| formula | space group | case | functional | remark | result | experiment |
|---|---|---|---|---|---|---|
| monoclinic Sc5GeTe5 | #12 | - | r²SCAN | - | unit-cell parameter a 12.99 Å; cell parameter along the b axis 5.815 Å; c lattice constant 8.184 Å; volumetric mass density 5.303 g/cm3; average nearest-neighbor distance 2.820 Å; ∠(a, c) of the conventional cell 108.6 deg | - |
| monoclinic Pt4HfS2Se8 | #8 | - | r²SCAN | doubtful: it includes the strain energy of another functional's geometry | ΔHf -0.65 eV atom⁻¹ | - |
| rhombohedral TlLi2AsI6 | #148 | (10-10) facet, 8.3 Å film | MS0 | doubtful: it includes the strain energy of another functional's geometry | specific surface energy 0.09 J/m² | - |
| orthorhombic BeMg7C16 | #71 | middle pair | r²SCAN | - | pair association energy (negative favors association) -0.280 eV | - |
| monoclinic CaGe4O9 | #5 | - | HSE06 | - | unit-cell parameter a 7.219 Å; cell parameter along the b axis 11.13 Å; c lattice constant 4.713 Å; volumetric mass density 4.634 g/cm3; average nearest-neighbor distance 1.799 Å; ∠(a, c) of the conventional cell 116.1 deg | CaGe4O9 (hexagonal): density = 4.61 g/cm³ |
| NbCoP | Pnma | (010) surface, 3.6 Å film | r²SCAN | - | average nearest-neighbor distance 2.322 Å; film thickness t from the outermost nuclear positions 2.301 Å; minimum nearest-neighbour distance 2.280 Å | - |
| monoclinic GaAuAg2F6 | #12 | (010) facet, 17.1 Å film | r²SCAN | - | specific surface energy 0.34 J/m² | - |
| monoclinic TaZr2Se4STe | #8 | - | rev-vdW-DF2 | - | DOS within ~0.4 eV of EF 0.402 states/eV per atom | - |
| MoPt2SeS4Te | P1 | - | CAM-B3LYP | - | calculated VBM–CBM gap 2.95 eV | - |
| NbTi5Si6 | Immm | Al substituting for Si (site 1 of 3), 1 in 12 | HSE12 | - | DOS within ~0.4 eV of EF 0.359 states/eV per atom | - |
| rhombohedral ordered ZnSe0.6Te0.4 | #160 | - | Stillinger-Weber (force field) | - | Voigt–Reuss–Hill shear modulus 30.76 GPa; VRH Young's modulus 81.16 GPa; C11 139.1 GPa; C12 63.82 GPa; C13 45.23 GPa; C33 100.9 GPa | - |
| tetragonal PdRhSc2 | #123 | (110) facet, 11.3 Å film | vdW-DF-cx | - | DOS within ~0.2 eV of EF 0.626 states/eV per atom | - |